DFT results

* GaN, vacant nitrogen site next to a vacant gallium site, charge +1, spin 1/2, about C1 symmetry, nucleus: N with 3 Ga at 1.92 to 1.93 Å, with the most spin: PBEsol on HSE06 geometries isotropic ¹⁴N hyperfine coupling a 23.7 MHz, axial ¹⁴N hyperfine coupling b (A∥ = a + 2b) 27.8 MHz, quadrupole coupling eQVzz/h of ¹⁴N 2.22 MHz, net spin on the atom (in its Voronoi cell) 0.614 electrons
* β-N₄Si₃, interstitial oxygen next to carbon at the nitrogen position, charge 0, spin 1/2, on the N site with 3 Si at a mean 1.74 Å, about Cs symmetry, nucleus: N with 3 Si at 1.72 to 1.75 Å, 2.61 Å from the atom with the most spin, mean of 2 alike: PBEsol on HSE06 geometries isotropic ¹⁴N hyperfine coupling a -0.60 MHz, axial ¹⁴N hyperfine coupling b (A∥ = a + 2b) 0.52 MHz, quadrupole coupling eQVzz/h of ¹⁴N -2.36 MHz, net spin on the atom (in its Voronoi cell) 0.009 electrons
* wurtzite AlN (P63mc), vacancy of N next to interstitial H, charge +1, spin 1/2, about C1 symmetry, nucleus: N with 4 Al at 1.85 to 1.90 Å, 1.85 Å from the atom with the most spin, mean of 2 alike: HSE06 hybrid DFT (remark: this charge is never the stable one) isotropic ¹⁴N hyperfine coupling a 14.4 MHz, axial ¹⁴N hyperfine coupling b (A∥ = a + 2b) 1.93 MHz, net spin on the atom (in its Voronoi cell) 0.041 electrons, net s spin on the atom (in its PAW sphere) 0.005 electrons, net p spin on the atom (in its PAW sphere) 0.024 electrons
* N₂OSi₂ (Cmc2₁), aluminum at the silicon position, charge 0, spin 1/2, about C1 symmetry, nucleus: N with 2 Si at 1.76 Å and 1 Al at 1.93 Å, with the most spin: HSE06 hybrid DFT isotropic ¹⁴N hyperfine coupling a 24.7 MHz, axial ¹⁴N hyperfine coupling b (A∥ = a + 2b) 36.8 MHz, quadrupole coupling eQVzz/h of ¹⁴N 4.65 MHz, field-gradient asymmetry η 0.40, net spin on the atom (in its Voronoi cell) 0.781 electrons, net s spin on the atom (in its PAW sphere) 0.019 electrons